First-principles data

| compound | symmetry | functional | V/N [A^3/atom] |
|---|---|---|---|
| double perovskite Ba2ScTaO6 | Fm-3m | r2SCAN | 14.0 |